Calculated properties

| compound | case | method | remark | result |
|---|---|---|---|---|
| amorphous InGaZnO₄ (a-InGaZnO₄) | O atom (bonded to 2 In and 1 Zn; 3.34 Å from the defect) at an O vacancy holding two H (charge 0; as one H on metal and a hydroxyl; the missing O was bonded to 3 In; nearest metals In at 2.0 Å, In at 2.1 Å, In at 2.3 Å, Zn at 3.0 Å and Zn at 3.2 Å) | LAK on r2SCAN geometries | such values missed their lab check; a learned potential made the glass; it may ionize in a larger cell; includes a lasting rearrangement of the glass | quadrupole coupling C_Q of ¹⁷O 3.00 MHz |
| amorphous indium-gallium oxide (2:1 In:Ga) | O atom (neighbours Ga at 1.90 Å (which has 5 O), Ga at 1.91 Å (4 O), In at 2.25 Å (6 O), In at 2.43 Å (6 O); 3.97 Å from the defect) at an O vacancy (charge +2; the missing O was bonded to 1 In and 2 Ga; nearest metals Ga at 2.1 Å, In at 2.4 Å, Ga at 2.6 Å, In at 3.3 Å and In at 3.3 Å) | HSE06 on r2SCAN geometries | such values missed their lab check; a learned potential made the glass; the sign means little, as η is near 1 | quadrupole coupling C_Q of ¹⁷O 3.42 MHz; field-gradient asymmetry η 0.89 |
| amorphous In-Ga-Zn oxide (In:Ga:Zn = 4:2:3) | O atom (bonded to 2 Ga and 1 Zn; 3.23 Å from the defect) at an O vacancy holding one H (charge +1; as H on metal; the missing O was bonded to 1 In, 1 Ga and 1 Zn; nearest metals Ga at 1.9 Å, Zn at 2.3 Å, In at 2.6 Å, Zn at 3.0 Å and In at 3.5 Å) | HSE06 on r2SCAN geometries | such values missed their lab check; a learned potential made the glass | quadrupole coupling C_Q of ¹⁷O 4.71 MHz |
| amorphous In-Ga-Zn-O (In:Ga:Zn = 2:3:1) | O atom (bonded to 1 In and 2 Ga; 3.84 Å from the defect) at interstitial H (charge -1; as a hydroxyl; nearest metals Zn at 2.4 Å, In at 2.5 Å, In at 2.5 Å, In at 2.6 Å and In at 2.9 Å) | HSE06 on r2SCAN geometries | such values missed their lab check; a learned potential made the glass; metals trap two of the electrons, and in HSE06 such forms are almost never as stable as charge +1; includes a lasting rearrangement of the glass; the sign means little, as η is near 1 | quadrupole coupling C_Q of ¹⁷O 5.79 MHz |
| amorphous In-Ga-Zn-O (In:Ga:Zn = 2:2:1) | O atom (bonded to 1 In, 1 Ga and 2 Zn at 1.89 to 2.39 Å), pristine structure from quench run 4 | HSE06 on r2SCAN geometries | such values missed their lab check; a learned potential made the glass | quadrupole coupling C_Q of ¹⁷O -2.42 MHz |